Computed values

LiZrRuP (No. 216) by MS2 => calculated VBM–CBM gap 1.21 eV
Mg3HfTi2Ir3Al3 (No. 44) by DSH => calculated VBM–CBM gap 1.35 eV
Na2Cu2HfTe4 (No. 12) by BEEF-vdW => calculated VBM–CBM gap 0.00 eV
Sc2SiGeS6 (R3), on the lattice of Sc2SiGeSe6 by rVV10 => calculated VBM–CBM gap 1.36 eV
Hf2ZrVN4 (No. 99) by HISS (remark: not the ground state) => calculated VBM–CBM gap 0.00 eV
V2Al (No. 63), +1% biaxial strain in the (010) plane by HSE06 => calculated VBM–CBM gap 0.00 eV
Zr2TiGeO8 (No. 21) by r2SCAN0 => calculated VBM–CBM gap 5.57 eV
SiC (P-4m2) by HSE06 => calculated VBM–CBM gap 0.00 eV [observed: SiC (6H, P63mc): band gap 3.05 eV (approximate)]